Relaxed structures from a DFT study of the reaction O-VCl3* + NH3 → O-VCl2(NH2)* + HCl (co-reactant's ligand exchange; following O-H* + VCl4 → O-VCl3* + HCl; the grafted V is bonded to one O and one OH of the surface) on α-cristobalite SiO2(101) with 4.9 single silanols per nm²

They can include metastable forms and reference structures, such as a clean host or a free molecule. Learned potentials proposed many of the starting structures, and made any amorphous part.

A slab (Cl3H18NO64Si32V, net moment 1 μB), relaxed in r2SCAN+rVV10 with the first 40 atoms held:
119
Lattice="12.8567 0 0 -2.0524 12.6918 0 0 0 25" pbc="T T F"
H 7.08 2.814 6
H 3.353 5.987 6
H -0.375 9.16 6
H 8.755 12.333 6
H 1.73 0.184 6.474
H 10.859 3.357 6.474
H 7.132 6.53 6.474
H 3.405 9.703 6.474
O 5.86 1.102 7.332
O 2.133 4.275 7.332
O 11.262 7.448 7.332
O 7.535 10.621 7.332
Si 6.589 2.542 7.355
Si 2.862 5.715 7.355
Si -0.866 8.888 7.355
Si 8.264 12.061 7.355
Si 2.254 0.295 7.843
O 9.267 0.518 7.774
Si 11.383 3.467 7.843
O 5.539 3.691 7.774
Si 7.656 6.64 7.843
O 1.812 6.864 7.774
Si 3.929 9.813 7.843
O 10.941 10.037 7.774
O 0 2.816 7.898
O 9.129 5.989 7.898
O 5.402 9.162 7.898
O 1.675 12.335 7.898
Si 5.232 0.017 8.345
O 2.383 1.84 8.29
Si 1.505 3.19 8.345
O 11.512 5.013 8.29
Si 10.634 6.363 8.345
O 7.785 8.186 8.29
Si 6.907 9.536 8.345
O 4.058 11.358 8.29
O 7.806 2.577 8.414
O 4.078 5.75 8.414
O 0.351 8.923 8.414
O 9.481 12.096 8.414
Si 1.649 8.064 8.847
Si 10.774 11.24 8.838
Si 9.107 1.718 8.856
O 10.407 2.676 8.862
Si 5.377 4.892 8.858
O 6.681 5.846 8.863
O 2.95 9.021 8.867
O -0.771 12.184 8.868
O 5.263 0.655 9.831
O 1.54 3.834 9.82
O 10.655 7.003 9.827
O 6.957 10.156 9.83
O 1.437 7.483 10.341
O 10.515 10.656 10.32
O 8.946 1.133 10.353
O 5.182 4.334 10.361
O 0.157 2.129 11.247
Si 4.663 0.403 11.305
Si 0.918 3.557 11.277
O 9.283 5.315 11.28
Si 10.034 6.744 11.293
O 5.541 8.497 11.292
Si 6.342 9.905 11.296
O 1.837 11.664 11.257
O -0.109 4.751 11.642
O 5.329 11.112 11.634
O 3.627 1.573 11.694
O 9.015 7.936 11.67
Si 11.1 10.837 11.806
Si 9.461 1.329 11.88
Si 5.707 4.509 11.888
Si 1.981 7.647 11.854
O -0.287 10.155 11.872
O 7.183 3.883 12.046
O 3.453 7.031 12.012
O 10.941 0.713 12.091
Si 1.222 10.563 12.246
O -1.579 12.384 12.221
O 9.573 2.893 12.258
O 5.818 6.064 12.315
O 2.094 9.214 12.268
O 5.836 0.389 12.411
Si 12.488 1.073 12.366
O 2.095 3.594 12.378
Si 8.715 4.256 12.378
O 11.233 6.779 12.382
Si 4.979 7.437 12.388
O 7.522 9.923 12.402
O 8.427 0.546 12.843
Si 3.399 2.737 12.808
Si -0.332 5.892 12.764
Si 8.841 9.081 12.808
O 10.145 10.054 12.846
Si 5.113 12.227 12.787
O 4.691 3.705 12.856
O 0.946 6.895 12.851
O -0.153 1.715 13.842
O 1.222 11.2 13.757
O 8.818 4.893 13.864
O 5.161 8.034 13.882
H 4.939 8.953 14.074
H 0.736 1.654 14.22
O 2.99 2.122 14.246
H 9.696 5.012 14.243
O -0.672 5.241 14.213
O 4.905 11.409 14.168
O 8.755 8.475 14.301
H -0.268 4.397 14.441
H 8.011 7.907 14.52
H 0.175 8.578 14.537
H -1.114 9.607 14.566
H 3.593 1.564 14.764
H 4.36 11.803 14.867
N -0.267 9.331 15.063
V 1.109 10.977 15.463
H -0.564 8.933 15.949
Cl 2.566 12.672 15.99
Cl 2.331 9.453 16.445
Cl -0.562 11.882 16.542

A slab (Cl3H18NO64Si32V, net moment 1 μB), relaxed in r2SCAN+rVV10 with the first 40 atoms held:
119
Lattice="12.8567 0 0 -2.0524 12.6918 0 0 0 25" pbc="T T F"
H 7.08 2.814 6
H 3.353 5.987 6
H -0.375 9.16 6
H 8.755 12.333 6
H 1.73 0.184 6.474
H 10.859 3.357 6.474
H 7.132 6.53 6.474
H 3.405 9.703 6.474
O 5.86 1.102 7.332
O 2.133 4.275 7.332
O 11.262 7.448 7.332
O 7.535 10.621 7.332
Si 6.589 2.542 7.355
Si 2.862 5.715 7.355
Si -0.866 8.888 7.355
Si 8.264 12.061 7.355
Si 2.254 0.295 7.843
O 9.267 0.518 7.774
Si 11.383 3.467 7.843
O 5.539 3.691 7.774
Si 7.656 6.64 7.843
O 1.812 6.864 7.774
Si 3.929 9.813 7.843
O 10.941 10.037 7.774
O 0 2.816 7.898
O 9.129 5.989 7.898
O 5.402 9.162 7.898
O 1.675 12.335 7.898
Si 5.232 0.017 8.345
O 2.383 1.84 8.29
Si 1.505 3.19 8.345
O 11.512 5.013 8.29
Si 10.634 6.363 8.345
O 7.785 8.186 8.29
Si 6.907 9.536 8.345
O 4.058 11.358 8.29
O 7.806 2.577 8.414
O 4.078 5.75 8.414
O 0.351 8.923 8.414
O 9.481 12.096 8.414
Si 9.104 1.72 8.848
Si 5.381 4.892 8.848
Si 1.649 8.065 8.849
Si 10.775 11.237 8.848
O 10.409 2.672 8.863
O 6.679 5.853 8.861
O 2.951 9.022 8.867
O -0.772 12.185 8.868
O 5.233 0.644 9.835
O 1.552 3.799 9.839
O 10.688 7.014 9.818
O 6.915 10.178 9.827
O 8.897 1.143 10.339
O 5.22 4.299 10.336
O 1.455 7.483 10.346
O 10.532 10.657 10.335
O 9.307 5.282 11.203
Si 4.642 0.409 11.317
O 0.161 2.11 11.288
Si 0.941 3.528 11.306
Si 10.052 6.717 11.265
O 5.521 8.503 11.273
Si 6.309 9.916 11.297
O 1.827 11.661 11.311
O -0.093 4.725 11.645
O 9.004 7.885 11.632
O 3.611 1.578 11.719
O 5.297 11.103 11.706
Si 9.463 1.325 11.845
Si 11.075 10.8 11.85
Si 5.749 4.511 11.853
Si 1.976 7.635 11.867
O -0.299 10.154 11.931
O 10.924 0.658 11.975
O 7.225 3.889 12.062
O 3.454 7.029 12.058
O 9.617 2.882 12.246
O 5.873 6.08 12.212
Si 8.768 4.253 12.34
O 2.083 9.2 12.297
Si 1.211 10.554 12.298
O -1.626 12.345 12.293
O 5.845 0.433 12.391
Si 12.447 1.038 12.36
O 2.101 3.561 12.428
O 11.224 6.739 12.38
Si 4.992 7.42 12.359
O 7.505 9.916 12.381
O 8.439 0.572 12.84
Si 3.45 2.752 12.843
O 4.711 3.76 12.818
Si -0.329 5.864 12.768
O 0.954 6.855 12.848
Si 8.792 9.021 12.767
O 10.09 9.988 12.838
Si 5.108 12.279 12.797
O -0.267 1.717 13.829
O 8.964 4.949 13.801
O 1.282 11.177 13.815
O 5.092 8.033 13.861
H 9.852 4.887 14.177
O -0.69 5.183 14.2
H 5.979 8.195 14.208
O 8.432 8.326 14.191
O 4.885 11.574 14.245
O 3.401 2.201 14.347
H 8.752 7.431 14.342
H -0.254 4.353 14.42
H 0.071 1.151 14.537
H 2.751 1.566 14.678
H 2.537 8.816 14.928
H 3.645 10.028 14.862
H 4.562 12.126 14.969
N 2.845 9.668 15.388
V 1.271 11.124 15.538
Cl -0.418 12.662 15.812
H 3.178 9.403 16.309
Cl 0.197 9.58 16.642
Cl 2.743 12.347 16.636

A slab (Cl3H18NO64Si32V, net moment 1 μB), relaxed in r2SCAN+rVV10 with the first 40 atoms held:
119
Lattice="12.8567 0 0 -2.0524 12.6918 0 0 0 25" pbc="T T F"
H 7.08 2.814 6
H 3.353 5.987 6
H -0.375 9.16 6
H 8.755 12.333 6
H 1.73 0.184 6.474
H 10.859 3.357 6.474
H 7.132 6.53 6.474
H 3.405 9.703 6.474
O 5.86 1.102 7.332
O 2.133 4.275 7.332
O 11.262 7.448 7.332
O 7.535 10.621 7.332
Si 6.589 2.542 7.355
Si 2.862 5.715 7.355
Si -0.866 8.888 7.355
Si 8.264 12.061 7.355
Si 2.254 0.295 7.843
O 9.267 0.518 7.774
Si 11.383 3.467 7.843
O 5.539 3.691 7.774
Si 7.656 6.64 7.843
O 1.812 6.864 7.774
Si 3.929 9.813 7.843
O 10.941 10.037 7.774
O 0 2.816 7.898
O 9.129 5.989 7.898
O 5.402 9.162 7.898
O 1.675 12.335 7.898
Si 5.232 0.017 8.345
O 2.383 1.84 8.29
Si 1.505 3.19 8.345
O 11.512 5.013 8.29
Si 10.634 6.363 8.345
O 7.785 8.186 8.29
Si 6.907 9.536 8.345
O 4.058 11.358 8.29
O 7.806 2.577 8.414
O 4.078 5.75 8.414
O 0.351 8.923 8.414
O 9.481 12.096 8.414
Si 9.107 1.722 8.842
Si 10.774 11.237 8.848
O 10.408 2.676 8.863
Si 5.38 4.891 8.852
O 6.678 5.851 8.862
Si 1.649 8.064 8.85
O 2.951 9.021 8.867
O -0.772 12.184 8.867
O 5.245 0.625 9.848
O 1.548 3.825 9.824
O 10.678 7.02 9.817
O 6.917 10.168 9.831
O 8.915 1.139 10.332
O 5.217 4.299 10.344
O 1.452 7.485 10.347
O 10.524 10.658 10.333
O 9.263 5.326 11.208
Si 4.636 0.389 11.324
O 0.178 2.121 11.264
Si 0.933 3.551 11.288
Si 10.034 6.745 11.265
O 5.504 8.516 11.299
Si 6.296 9.926 11.297
O 1.8 11.657 11.314
O -0.115 4.734 11.629
O 9.004 7.931 11.632
O 3.631 1.583 11.717
O 5.294 11.137 11.668
Si 9.49 1.356 11.828
Si 11.072 10.817 11.845
Si 5.741 4.508 11.865
Si 1.961 7.637 11.874
O -0.317 10.138 11.924
O 10.945 0.692 11.993
O 7.218 3.892 12.081
O 3.439 7.029 12.064
O 9.63 2.917 12.203
O 5.852 6.078 12.224
Si 8.762 4.273 12.339
O 2.071 9.201 12.3
Si 1.187 10.547 12.305
O -1.603 12.365 12.259
O 5.815 0.38 12.435
Si 12.479 1.06 12.36
O 2.113 3.607 12.386
O 11.203 6.747 12.383
Si 4.973 7.421 12.374
O 7.482 9.944 12.394
O 8.449 0.618 12.821
Si 3.422 2.762 12.823
O 4.717 3.734 12.839
Si -0.35 5.866 12.762
O 0.934 6.852 12.844
Si 8.782 9.061 12.771
O 10.071 10.036 12.843
Si 5.138 12.302 12.779
O -0.232 1.737 13.823
O 8.974 4.934 13.812
O 1.238 11.171 13.817
O 5.07 8.023 13.882
H 9.875 4.892 14.161
O -0.718 5.169 14.185
H 5.958 8.161 14.233
O 8.413 8.374 14.196
O 3.085 2.195 14.29
O 5.014 11.655 14.273
H -0.284 4.336 14.398
H 8.823 7.531 14.412
H 0.322 1.269 14.468
H 3.695 1.674 14.822
H 5.715 11.895 14.884
H 2.876 9.121 15.063
H 3.69 10.55 15.123
V 1.086 11.113 15.538
N 2.938 10.008 15.557
Cl -0.886 12.2 15.716
H 3.211 9.796 16.51
Cl 0.314 9.371 16.622
Cl 2.243 12.689 16.582

A slab (Cl3H18NO64Si32V, net moment 1 μB), relaxed in r2SCAN+rVV10 with the first 40 atoms held:
119
Lattice="12.8567 0 0 -2.0524 12.6918 0 0 0 25" pbc="T T F"
H 7.08 2.814 6
H 3.353 5.987 6
H -0.375 9.16 6
H 8.755 12.333 6
H 1.73 0.184 6.474
H 10.859 3.357 6.474
H 7.132 6.53 6.474
H 3.405 9.703 6.474
O 5.86 1.102 7.332
O 2.133 4.275 7.332
O 11.262 7.448 7.332
O 7.535 10.621 7.332
Si 6.589 2.542 7.355
Si 2.862 5.715 7.355
Si -0.866 8.888 7.355
Si 8.264 12.061 7.355
Si 2.254 0.294 7.843
O 9.266 0.518 7.774
Si 11.383 3.467 7.843
O 5.539 3.691 7.774
Si 7.656 6.64 7.843
O 1.812 6.864 7.774
Si 3.929 9.813 7.843
O 10.942 10.037 7.774
O 0 2.816 7.898
O 9.129 5.989 7.898
O 5.402 9.162 7.898
O 1.675 12.335 7.898
Si 5.232 0.017 8.345
O 2.383 1.84 8.29
Si 1.505 3.19 8.345
O 11.512 5.013 8.29
Si 10.634 6.363 8.345
O 7.785 8.186 8.29
Si 6.907 9.536 8.345
O 4.058 11.358 8.29
O 7.806 2.577 8.414
O 4.078 5.75 8.414
O 0.351 8.923 8.414
O 9.48 12.096 8.414
Si 1.649 8.063 8.847
Si 10.774 11.241 8.838
Si 9.107 1.717 8.856
O 10.408 2.675 8.862
Si 5.377 4.892 8.858
O 6.681 5.847 8.863
O 2.95 9.021 8.867
O -0.771 12.184 8.868
O 5.258 0.651 9.833
O 1.539 3.836 9.819
O 10.654 7.004 9.827
O 6.957 10.16 9.829
O 1.438 7.476 10.339
O 10.521 10.659 10.322
O 8.943 1.132 10.352
O 5.184 4.336 10.362
O 0.156 2.133 11.247
Si 4.661 0.411 11.31
Si 0.915 3.562 11.277
O 9.282 5.32 11.285
Si 10.035 6.748 11.294
O 5.536 8.502 11.285
Si 6.339 9.909 11.293
O 1.831 11.673 11.28
O -0.114 4.754 11.639
O 5.326 11.115 11.635
O 3.631 1.586 11.695
O 9.018 7.942 11.67
Si -1.754 10.844 11.809
Si 9.461 1.329 11.879
Si 5.71 4.515 11.889
Si 1.983 7.642 11.85
O -0.287 10.159 11.89
O 3.456 7.027 12.011
O 10.942 0.713 12.085
O 7.184 3.886 12.051
O -1.578 12.391 12.228
O 9.573 2.893 12.254
O 5.826 6.071 12.31
O 2.101 9.211 12.253
Si 1.226 10.557 12.258
O 5.839 0.4 12.411
Si 12.486 1.078 12.367
O 2.093 3.604 12.376
Si 8.717 4.257 12.381
O 11.234 6.786 12.383
Si 4.98 7.441 12.382
O 7.517 9.925 12.402
O 8.431 0.546 12.845
Si 3.398 2.75 12.809
Si -0.332 5.894 12.763
O 0.95 6.891 12.848
Si 8.839 9.087 12.807
O 10.14 10.064 12.847
Si 5.112 12.233 12.787
O 4.69 3.719 12.858
O -0.165 1.725 13.842
O 1.244 11.162 13.782
O 8.824 4.888 13.869
O 5.164 8.044 13.874
H 4.954 8.968 14.055
H 0.711 1.637 14.242
O 2.989 2.137 14.246
H 9.704 5.013 14.241
O -0.676 5.242 14.211
O 4.896 11.417 14.169
O 8.752 8.486 14.302
H -0.27 4.4 14.44
H 7.996 7.935 14.527
H -1.218 9.728 14.539
H 0.025 8.654 14.662
H 3.595 1.589 14.77
H 4.344 11.813 14.861
N -0.416 9.456 15.108
V 1.016 11.058 15.486
Cl 4.596 0.004 15.996
H -0.786 9.129 15.995
Cl -0.674 12.142 16.353
Cl 2.054 9.56 16.692

A slab (Cl2H17NO64Si32V, net moment 1 μB), relaxed in r2SCAN+rVV10 with the first 40 atoms held:
117
Lattice="12.8567 0 0 -2.0524 12.6918 0 0 0 25" pbc="T T F"
H 7.08 2.814 6
H 3.353 5.987 6
H -0.375 9.16 6
H 8.755 12.333 6
H 1.73 0.184 6.474
H 10.859 3.357 6.474
H 7.132 6.53 6.474
H 3.405 9.703 6.474
O 5.86 1.102 7.332
O 2.133 4.275 7.332
O 11.262 7.448 7.332
O 7.535 10.621 7.332
Si 6.589 2.542 7.355
Si 2.862 5.715 7.355
Si -0.866 8.888 7.355
Si 8.264 12.061 7.355
Si 2.254 0.295 7.843
O 9.267 0.518 7.774
Si 11.383 3.467 7.843
O 5.539 3.691 7.774
Si 7.656 6.64 7.843
O 1.812 6.864 7.774
Si 3.929 9.813 7.843
O 10.941 10.037 7.774
O 0 2.816 7.898
O 9.129 5.989 7.898
O 5.402 9.162 7.898
O 1.675 12.335 7.898
Si 5.232 0.017 8.345
O 2.383 1.84 8.29
Si 1.505 3.19 8.345
O 11.512 5.013 8.29
Si 10.634 6.363 8.345
O 7.785 8.186 8.29
Si 6.907 9.536 8.345
O 4.058 11.358 8.29
O 7.806 2.577 8.414
O 4.078 5.75 8.414
O 0.351 8.923 8.414
O 9.481 12.096 8.414
Si 9.108 1.721 8.85
Si 10.776 11.237 8.849
O 10.408 2.678 8.862
Si 5.379 4.892 8.852
O 6.679 5.849 8.863
Si 1.65 8.064 8.852
O 2.951 9.021 8.865
O -0.773 12.187 8.866
O 5.242 0.647 9.834
O 1.536 3.829 9.824
O 10.67 7.016 9.817
O 6.911 10.17 9.828
O 8.938 1.148 10.35
O 5.201 4.309 10.348
O 1.458 7.477 10.345
O 10.538 10.664 10.339
O 0.128 2.132 11.244
O 9.214 5.348 11.211
Si 4.608 0.414 11.298
Si 0.884 3.565 11.271
Si 10.002 6.761 11.257
O 5.478 8.534 11.299
Si 6.274 9.944 11.291
O 1.771 11.685 11.28
O -0.152 4.757 11.612
O 8.983 7.961 11.602
O 5.273 11.161 11.639
O 3.594 1.616 11.662
Si 9.44 1.378 11.873
Si 5.698 4.527 11.875
Si 1.942 7.666 11.879
Si 11.061 10.837 11.86
O -0.324 10.185 11.989
O 10.903 0.746 12.12
O 7.171 3.914 12.115
O 3.415 7.054 12.11
O 9.572 2.946 12.234
O 5.813 6.096 12.235
O 2.059 9.234 12.26
Si 1.196 10.592 12.322
O -1.641 12.393 12.263
O 5.782 0.435 12.409
Si 12.455 1.092 12.377
O 2.045 3.601 12.394
Si 8.714 4.307 12.354
O 11.163 6.762 12.383
Si 4.952 7.452 12.388
O 7.458 9.962 12.388
Si -0.381 5.891 12.747
O 8.376 0.635 12.833
Si 3.376 2.768 12.785
O 4.657 3.753 12.84
O 0.897 6.88 12.832
Si 8.758 9.077 12.756
O 10.045 10.055 12.843
Si 5.077 12.3 12.77
O -0.18 1.768 13.843
O 8.932 4.995 13.816
O 1.316 11.256 13.804
O 5.095 8.062 13.89
H 0.709 1.696 14.214
O 3.022 2.139 14.238
H 9.833 4.952 14.164
O -0.741 5.185 14.17
H 5.993 8.248 14.197
O 8.399 8.355 14.168
O 4.897 11.53 14.186
H 8.732 7.463 14.313
H -0.341 4.33 14.357
H 3.687 1.657 14.745
H 3.732 9.419 14.964
H 4.793 12.06 14.983
V 1.876 11.036 15.456
N 2.964 9.618 15.606
Cl 4.877 0.168 16.295
H 2.849 8.885 16.297
Cl 0.152 10.491 16.639

A slab (Cl2H17NO64Si32V, net moment 1 μB), relaxed in r2SCAN+rVV10 with the first 40 atoms held:
117
Lattice="12.8567 0 0 -2.0524 12.6918 0 0 0 25" pbc="T T F"
H 7.08 2.814 6
H 3.353 5.987 6
H -0.375 9.16 6
H 8.755 12.333 6
H 1.73 0.184 6.474
H 10.859 3.357 6.474
H 7.132 6.53 6.474
H 3.405 9.703 6.474
O 5.86 1.102 7.332
O 2.133 4.275 7.332
O 11.262 7.448 7.332
O 7.535 10.621 7.332
Si 6.589 2.542 7.355
Si 2.862 5.715 7.355
Si -0.866 8.888 7.355
Si 8.264 12.061 7.355
Si 2.254 0.295 7.843
O 9.267 0.518 7.774
Si 11.383 3.467 7.843
O 5.539 3.691 7.774
Si 7.656 6.64 7.843
O 1.812 6.864 7.774
Si 3.929 9.813 7.843
O 10.941 10.037 7.774
O 0 2.816 7.898
O 9.129 5.989 7.898
O 5.402 9.162 7.898
O 1.675 12.335 7.898
Si 5.232 0.017 8.345
O 2.383 1.84 8.29
Si 1.505 3.19 8.345
O 11.512 5.013 8.29
Si 10.634 6.363 8.345
O 7.785 8.186 8.29
Si 6.907 9.536 8.345
O 4.058 11.358 8.29
O 7.806 2.577 8.414
O 4.078 5.75 8.414
O 0.351 8.923 8.414
O 9.481 12.096 8.414
Si 1.651 8.063 8.85
Si 9.104 1.718 8.858
O 10.407 2.673 8.864
Si 5.379 4.894 8.853
O 6.68 5.85 8.862
O 2.951 9.023 8.863
Si 10.781 11.237 8.855
O -0.775 12.195 8.863
O 5.216 0.682 9.816
O 1.513 3.823 9.827
O 10.646 7.006 9.824
O 6.945 10.185 9.816
O 1.474 7.461 10.338
O 8.907 1.15 10.361
O 5.195 4.341 10.359
O 10.604 10.66 10.355
O 5.438 8.554 11.223
Si 6.248 9.956 11.242
O 1.678 11.755 11.231
Si 4.534 0.472 11.26
O 0.028 2.194 11.262
Si 0.83 3.602 11.269
O 9.197 5.348 11.253
Si 9.972 6.771 11.266
O 5.233 11.177 11.537
O 3.555 1.696 11.63
O -0.175 4.83 11.581
O 8.949 7.981 11.591
Si 9.368 1.354 11.905
Si 5.659 4.575 11.894
Si 1.926 7.71 11.873
Si 11.056 10.883 11.898
O 10.838 0.75 12.159
O 7.122 3.958 12.159
O 3.399 7.123 12.174
O 2.044 9.29 12.175
O -0.33 10.28 12.178
O 9.473 2.918 12.285
O 5.787 6.147 12.256
Si 1.227 10.666 12.348
O -1.694 12.451 12.256
O 5.723 0.468 12.359
Si 12.387 1.137 12.396
O 1.978 3.633 12.404
Si 8.673 4.315 12.398
O 11.131 6.808 12.394
Si 4.945 7.515 12.372
O 7.391 9.971 12.386
Si -0.401 5.943 12.739
Si 8.716 9.105 12.737
Si 4.972 12.283 12.689
O 8.31 0.551 12.845
Si 3.324 2.819 12.789
O 4.589 3.827 12.841
O 0.867 6.946 12.826
O 9.989 10.097 12.829
O 5.202 8.234 13.826
O 1.62 11.315 13.778
O -0.242 1.804 13.861
O 8.911 5.003 13.854
O 4.564 11.423 14.048
H 6.117 8.174 14.144
O 8.336 8.386 14.148
H 4.972 10.547 14.109
O 2.998 2.164 14.227
H 9.809 4.941 14.207
O -0.745 5.222 14.156
H 0.63 1.688 14.26
H -0.309 4.388 14.36
H 8.751 7.541 14.353
H 3.714 1.808 14.778
V 2.583 11.5 15.249
H 3.949 9.344 15.468
Cl 5.486 0.823 15.79
N 3.266 9.949 15.912
H 2.854 9.507 16.725
Cl 0.955 11.579 16.718

A slab (Cl2H17NO64Si32V, net moment 1 μB), relaxed in r2SCAN+rVV10 with the first 40 atoms held:
117
Lattice="12.8567 0 0 -2.0524 12.6918 0 0 0 25" pbc="T T F"
H 7.08 2.814 6
H 3.353 5.987 6
H -0.375 9.16 6
H 8.755 12.333 6
H 1.73 0.184 6.474
H 10.859 3.357 6.474
H 7.132 6.53 6.474
H 3.405 9.703 6.474
O 5.86 1.102 7.332
O 2.133 4.275 7.332
O 11.262 7.448 7.332
O 7.535 10.621 7.332
Si 6.589 2.542 7.355
Si 2.862 5.715 7.355
Si -0.866 8.888 7.355
Si 8.264 12.061 7.355
Si 2.254 0.295 7.843
O 9.267 0.518 7.774
Si 11.383 3.467 7.843
O 5.539 3.691 7.774
Si 7.656 6.64 7.843
O 1.812 6.864 7.774
Si 3.929 9.813 7.843
O 10.941 10.037 7.774
O 0 2.816 7.898
O 9.129 5.989 7.898
O 5.402 9.162 7.898
O 1.675 12.335 7.898
Si 5.232 0.017 8.345
O 2.383 1.84 8.29
Si 1.505 3.19 8.345
O 11.512 5.013 8.29
Si 10.634 6.363 8.345
O 7.785 8.186 8.29
Si 6.907 9.536 8.345
O 4.058 11.358 8.29
O 7.806 2.577 8.414
O 4.078 5.75 8.414
O 0.351 8.923 8.414
O 9.481 12.096 8.414
Si 1.646 8.062 8.845
Si 9.105 1.719 8.854
O 10.407 2.674 8.864
Si 5.377 4.893 8.854
O 6.681 5.847 8.864
O 2.951 9.017 8.867
Si 10.784 11.239 8.852
O -0.774 12.198 8.862
O 5.244 0.679 9.814
O 1.537 3.831 9.822
O 10.639 7 9.827
O 6.925 10.166 9.833
O 1.414 7.457 10.322
O 8.919 1.14 10.355
O 5.181 4.336 10.357
O 10.634 10.661 10.352
O 0.066 2.175 11.226
O 1.787 11.683 11.228
Si 4.583 0.431 11.259
Si 0.862 3.584 11.261
O 9.224 5.34 11.283
Si 9.998 6.764 11.287
O 5.518 8.478 11.259
Si 6.3 9.896 11.293
O 3.559 1.615 11.629
O -0.152 4.794 11.591
O 8.985 7.971 11.639
O 5.258 11.088 11.651
Si 1.931 7.644 11.84
Si 9.412 1.345 11.887
Si 5.666 4.522 11.892
Si -1.741 10.889 11.885
O 3.401 7.003 12.013
O 10.884 0.736 12.126
O 7.138 3.901 12.103
O 2.089 9.213 12.193
O -0.267 10.277 12.151
O -1.624 12.459 12.239
O 9.508 2.906 12.275
O 5.775 6.077 12.322
Si 1.296 10.606 12.336
O 5.778 0.459 12.353
Si 12.43 1.128 12.368
O 2.014 3.593 12.395
Si 8.676 4.287 12.393
O 11.18 6.787 12.388
Si 4.917 7.445 12.352
O 7.459 9.927 12.413
Si 5.022 12.273 12.715
O 8.366 0.538 12.839
Si 3.337 2.746 12.779
O 4.625 3.725 12.838
Si -0.377 5.903 12.753
O 0.909 6.889 12.836
Si 8.811 9.105 12.795
O 10.057 10.131 12.829
O -0.209 1.811 13.83
O 5.073 8.23 13.765
O 1.697 11.243 13.778
O 8.814 4.932 13.876
H 0.669 1.705 14.221
O 3.003 2.078 14.211
H 9.707 5.061 14.219
O -0.717 5.176 14.164
O 4.593 11.617 14.176
H -0.376 4.286 14.307
O 8.715 8.459 14.269
H 8.167 7.679 14.39
H 4.53 8.025 14.531
H 5.089 10.849 14.496
H 3.678 1.522 14.653
V 2.562 11.488 15.288
H 5.896 0.972 15.381
N 5.014 0.565 15.667
Cl 3.693 9.876 16.326
H 4.663 0.995 16.515
Cl 0.862 11.479 16.669

A slab (Cl2H17NO64Si32V, net moment 1 μB), relaxed in r2SCAN+rVV10 with the first 40 atoms held:
117
Lattice="12.8567 0 0 -2.0524 12.6918 0 0 0 25" pbc="T T F"
H 7.08 2.814 6
H 3.353 5.987 6
H -0.375 9.16 6
H 8.755 12.333 6
H 1.73 0.184 6.474
H 10.859 3.357 6.474
H 7.132 6.53 6.474
H 3.405 9.703 6.474
O 5.86 1.102 7.332
O 2.133 4.275 7.332
O 11.262 7.448 7.332
O 7.535 10.621 7.332
Si 6.589 2.542 7.355
Si 2.862 5.715 7.355
Si -0.866 8.888 7.355
Si 8.264 12.061 7.355
Si 2.254 0.294 7.843
O 9.266 0.518 7.774
Si 11.383 3.467 7.843
O 5.539 3.691 7.774
Si 7.656 6.64 7.843
O 1.812 6.864 7.774
Si 3.929 9.813 7.843
O 10.942 10.037 7.774
O 0 2.816 7.898
O 9.129 5.989 7.898
O 5.402 9.162 7.898
O 1.675 12.335 7.898
Si 5.232 0.017 8.345
O 2.383 1.84 8.29
Si 1.505 3.19 8.345
O 11.512 5.013 8.29
Si 10.634 6.363 8.345
O 7.785 8.186 8.29
Si 6.907 9.536 8.345
O 4.058 11.358 8.29
O 7.806 2.577 8.414
O 4.078 5.75 8.414
O 0.351 8.923 8.414
O 9.48 12.096 8.414
Si 10.775 11.237 8.85
Si 9.108 1.72 8.85
O 10.408 2.677 8.863
Si 5.379 4.892 8.852
O 6.679 5.849 8.863
Si 1.65 8.064 8.852
O 2.951 9.021 8.865
O -0.773 12.187 8.866
O 5.244 0.648 9.833
O 1.536 3.829 9.824
O 10.669 7.017 9.817
O 6.911 10.172 9.828
O 8.939 1.146 10.349
O 5.201 4.309 10.349
O 1.459 7.477 10.346
O 10.538 10.664 10.339
O 0.127 2.135 11.246
O 9.213 5.35 11.214
Si 4.609 0.416 11.297
Si 0.884 3.566 11.272
Si 10.001 6.763 11.258
O 5.481 8.535 11.301
Si 6.274 9.947 11.29
O 1.771 11.688 11.279
O -0.15 4.76 11.613
O 8.984 7.964 11.604
O 5.272 11.162 11.64
O 3.595 1.618 11.66
Si 9.441 1.377 11.873
Si 5.699 4.528 11.876
Si 1.944 7.667 11.879
Si 11.063 10.838 11.859
O -0.323 10.186 11.988
O 10.903 0.745 12.12
O 7.171 3.914 12.116
O 3.417 7.056 12.112
O 9.573 2.946 12.23
O 5.814 6.096 12.235
O 2.061 9.236 12.258
Si 1.197 10.593 12.321
O -1.639 12.394 12.261
O 5.783 0.437 12.409
Si 12.455 1.093 12.377
O 2.046 3.603 12.395
Si 8.715 4.306 12.355
O 11.164 6.765 12.383
Si 4.954 7.452 12.389
O 7.46 9.968 12.386
Si -0.38 5.894 12.748
O 8.376 0.636 12.833
Si 3.376 2.77 12.785
O 4.657 3.754 12.84
O 0.898 6.883 12.833
Si 8.758 9.082 12.757
O 10.047 10.057 12.844
Si 5.077 12.302 12.77
O -0.18 1.765 13.844
O 8.934 4.99 13.818
O 1.319 11.256 13.803
O 5.099 8.062 13.892
H 0.71 1.695 14.214
O 3.023 2.138 14.237
H 9.837 4.949 14.164
O -0.741 5.19 14.171
H 5.998 8.245 14.196
O 8.392 8.364 14.169
O 4.896 11.533 14.187
H 8.74 7.48 14.328
H -0.333 4.34 14.366
H 3.686 1.651 14.741
H 3.728 9.414 14.957
H 4.786 12.063 14.983
V 1.872 11.031 15.456
N 2.963 9.614 15.602
Cl 4.869 0.161 16.304
H 2.856 8.886 16.3
Cl 0.143 10.48 16.63
